At the r2SCAN level, La2 Mo1 O6(101̄1) surface in P3̄, No. 147 shows a surface energy of 0.69 J/m2.
According to r²SCAN+rVV10, Mo1 Te5 Ti2 V1 in P1̄, No. 2 has a density of 6.81 g/cm³, an energy above competing phases of 136 meV/atom, a cohesive energy of 4.26 eV/atom and a states at Fermi level of 0.21 per eV per atom.
At the r2SCAN level, Ge5 La3 V6 in P2/m, No. 10 shows a magnetic moment of 0.00 μB/atom.
At the r2SCAN level, lithium orthophosphate in I4̄2m, No. 121 shows a bulk modulus of 80 GPa.
According to r²SCAN+U, Al1 Fe1 O6 Rh2 in P6̄m2, No. 187 has a magnetic moment of 0.00 μB/atom.
At the r²SCAN+rVV10 level, Ge1 O4 Sn2 in I4/mcm, No. 140 shows a volume of 15.0 Å³/atom.
At the r2SCAN level, C2 Co2 Lu1 Y1 in P4₂/mcm, No. 132 shows a formation energy of -0.38 eV/atom.
According to r2SCAN, Al2 O5 Ta1 in P2₁/c, No. 14 has a largest atomic moment of 0.36 μB, a magnetisation of 0.00 T and a lead of parallel spins over the best other order of -4 meV per magnetic atom.
At the r²SCAN+U level, Mo8 O21 in C2, No. 5 shows a bulk modulus of 51 GPa.
According to PBEsol, L12 Ni₃Pd in Pm3̄m, No. 221 has a shear modulus of 97 GPa and a Young's modulus of 254 GPa.
According to r2SCAN, Ba1 F2 H1 Mn1 O2 P1 Sm2 in R3m, No. 160 has a volume of 16.6 Å³/atom.
At the r2SCAN level, H6 Hf4 O5 in P2₁/m, No. 11 shows a shear modulus of 108 GPa and a Young's modulus of 274 GPa.